## the reaction Mo(PhEt)2* → Mo(PhEt)* + PhEt* on Mo(110), PhEt: ethylbenzene
RPBE//rev-vdW-DF2 results
remark: the path may rise further; only an estimate, as no saddle converged; the reactant is unbound in this method, so this means little
activation barrier from the adsorbed reactant: 1.12 eV